Calculated properties

| compound | space group | theory | E_f [eV/atom] |
|---|---|---|---|
| IrRhAg2 | P3m1, trigonal | LDA | 0.15 |